Calculated properties

* ordered Cd0.5Zn0.5O in Pmc21, orthorhombic, (010) face, t_film = 6.0 Å: SevenNet-0 (machine-learned potential) γ_surf 0.63 J m⁻²
* monoclinic ZrO2 in P21/c, (100) surface, 5.1 Å film: r2SCAN γ_surf 1.59 J m⁻² [observed: ZrO2 (monoclinic, P21/c): mean surface energy 1.9 J/m² (surface enthalpy, derived from calorimetric data)]